Compound & Space group & Case & Method & Result \\
\hline
TiNiGe & - & (110)-oriented film, slab thickness of about 8 Å, indexed in the ordered cell, Ge atoms nearest the surface replaced with Si & PBEsol & mean nearest-neighbour distance 2.342 Å; z$_{max}$ − z$_{min}$ of the atomic positions 5.863 Å; nearest-neighbor distance between a substituted site and the rest of the film 2.325 Å \\
cubic Ta$_{6}$AlGe & #200 & - & r2SCAN & electronic DOS in a window of about ±0.4 eV centered on the Fermi energy 1.006 states/eV per atom \\
Zr4TiC5 & I4/mmm & (110) surface, 9.2 Å film & r2SCAN & specific surface energy 1.6 J/m² \\
trigonal PbCdSnS$_{3}$ & #156 & neutral Cd-on-Sn antisite, 24-site supercell, all Δμ = 0 relative to the elemental phases & PET-OMat-S (machine-learned potential) & energy of formation -0.1 eV \\
hexagonal diiron silicide(10-10) surface & #189 & film 5.6 angstroms in thickness & PBEsol & specific surface energy 2.6 J/m² \\
tetragonal ZrNiCuSi$_{2}$(100) surface & #119 & film 3.7 angstroms in thickness & PBEsol+DMFT & largest lasting magnetic moment of any d shell in the paramagnetic regime 0.045 μ_B; largest instantaneous d-electron local moment 0.979 μ_B; m*/m$_{band}$ 1.054 \\
cubic elemental chromium & #223 & Sb at a substitutional site (14-fold site), sublattice concentration 1/32 & r2SCAN+SOC & electronic DOS in a window of about ±0.4 eV centered on the Fermi energy 0.757 states/eV per atom \\
orthorhombic WRh$_{3}$(100) surface & #59 & film 8.6 angstroms in thickness & PBEsol & specific surface energy 2.8 J/m² \\
MnBiO4 & I41/amd & - & HSE06 & calculated energy band gap 0.8 eV \\
orthorhombic RhSi$_{2}$ & #64 & neutral Si vacancy (4-fold site), supercell size: 48 atoms & PBEsol & electronic DOS in a window of about ±0.4 eV centered on the Fermi energy 0.351 states/eV per atom \\
alpha-strontium carbodiimide & - & Ge substituting for N (site 1 of 2), sublattice concentration 1/16 & PBEsol & cell spin magnetic moment 1 μ_B; highest spin moment of any atom 0.100 μ_B \\
NiCu8 & I4/mmm & (001) surface, 5.3 Å film & r2SCAN & vacuum work function 4.7 eV \\